DFT results

PBE0 predicts that Ba7Ca8Ni(O2)16 (P1) has a density of 4.32 g/cm³ and an energy above competing phases of 96 meV/atom.
r²SCAN gives Ca4 Ge3 O12 Ti1 (No. 148) a bulk modulus of 157 GPa.
r2SCAN+rVV10 gives K2 S5 Sb1 V1 (No. 62) a bulk modulus of 17 GPa.
r²SCAN gives C4 Hf2 Nb1 Ta1 (No. 166) a bulk modulus of 286 GPa.
r²SCAN gives Ba3LaBC25F5 (R3) an elongation of the equilibrium shape of 1, a flatness of the equilibrium shape of 8.44, a share of the equilibrium shape on its main form of face of 74 %, a mean surface energy of the equilibrium shape of 0.60 J/m² and a sphericity of the equilibrium shape of 0.49.
r²SCAN predicts that Ru3PtAl4 (Pmmm) has a bulk modulus of 220 GPa.
HSE06 predicts that CrTi4O11 (P21/m) has a calculated band gap of 2.3 eV.
r2SCAN+rVV10 gives BaCaN (F-43m) a largest atomic moment of 0.07 μB, a magnetisation of 0.00 T and a size of the spin polarisation at Fermi level of 0.00 %.